gas-phase formation of WH₂(O)Cl₂ and SiH₃Cl from WH(O)Cl₃ and SiH₄ via ligand exchange
functional: ωB97X-D3(BJ)
reaction entropy change ΔS at 298 K and a pressure of 1 bar: 18.1 J/(mol K)
ZPE correction to ΔH_rxn: 3.9 kJ/mol

gas-phase formation of SiH₂(OCH₃)₂ and CH₃OH from SiH(OCH₃)₃ and H₂ by protonolysis
functional: ωB97X-D3(BJ)
reaction entropy change ΔS at 298 K and a pressure of 1 bar: 38.3 J/(mol K)
ZPE correction to ΔH_rxn: 17.4 kJ/mol

gas-phase abstraction Ni(Me-amd)2 + CH3 → Ni(CH3NC(CH3)NCH2)(Me-amd) + CH4, Me-amd: N,N'-dimethylacetamidinate
functional: ωB97X-D3(BJ)
remark: spin-contaminated
reaction entropy change ΔS at 298 K and a pressure of 1 bar: 5.6 J/(mol K)
ZPE correction to ΔH_rxn: 5.6 kJ/mol

gas-phase formation of Ir(CH₃)₂F₄ and Al(CH₃)₂F from Ir(CH₃)F₅ and Al(CH₃)₃ via ligand exchange
functional: ωB97X-D3(BJ)
reaction entropy change ΔS at 298 K and a pressure of 1 bar: -2.4 J/(mol K)
ZPE correction to ΔH_rxn: 7.5 kJ/mol

the gas-phase addition RuOF4 + SiH4 → RuH(SiH3O)F4
functional: ωB97X-D3(BJ)
remark: spin-contaminated; a species has a lower, rearranged form
reaction entropy change ΔS at 298 K and a pressure of 1 bar: -90.0 J/(mol K)
ZPE correction to ΔH_rxn: 0.4 kJ/mol

gas-phase oxidative addition WCp2 + HI → WHCp2I
functional: ωB97X-D3(BJ)
reaction entropy change ΔS at 298 K and a pressure of 1 bar: -164.0 J/(mol K)
ZPE correction to ΔH_rxn: 20.7 kJ/mol

the gas-phase silylation CuI + SiHCl3 → Cu(SiCl3) + HI
functional: ωB97X-D3(BJ)
reaction entropy change ΔS at 298 K and a pressure of 1 bar: -2.6 J/(mol K)
ZPE correction to ΔH_rxn: -9.0 kJ/mol

gas-phase formation of TiF₂I₂ and HI from TiFI₃ and HF by protonolysis
functional: ωB97X-D3(BJ)
reaction entropy change ΔS at 298 K and a pressure of 1 bar: 11.7 J/(mol K)
ZPE correction to ΔH_rxn: -6.0 kJ/mol

gas-phase formation of TiBr₂F₂ and HBr from TiBr₃F and HF by protonolysis
functional: ωB97X-D3(BJ)
reaction entropy change ΔS at 298 K and a pressure of 1 bar: 9.0 J/(mol K)
ZPE correction to ΔH_rxn: -4.8 kJ/mol

the gas-phase silylation Ru(CH2CHCH2)2(cod) + Si2H6 → Ru(CH2CHCH2)(SiH3)(cod) + SiH3CH2CHCH2, cod: 1,5-cyclooctadiene
functional: ωB97X-D3(BJ)
reaction entropy change ΔS at 298 K and a pressure of 1 bar: 58.6 J/(mol K)
ZPE correction to ΔH_rxn: -6.6 kJ/mol

the gas-phase protolysis Al(C2H5)2(NH2) + NH3 → Al(C2H5)(NH2)2 + C2H6
functional: ωB97X-D3(BJ)
reaction entropy change ΔS at 298 K and a pressure of 1 bar: 10.1 J/(mol K)
ZPE correction to ΔH_rxn: 3.0 kJ/mol

gas-phase protolysis Ru(Me-amd)2(CO)2 + N2H4 → Ru(Me-amd)(NH2NH)(CO)2 + HMe-amd, HMe-amd: N,N'-dimethylacetamidine, Me-amd: N,N'-dimethylacetamidinate
functional: ωB97X-D3(BJ)
reaction entropy change ΔS at 298 K and a pressure of 1 bar: 17.4 J/(mol K)
ZPE correction to ΔH_rxn: 4.2 kJ/mol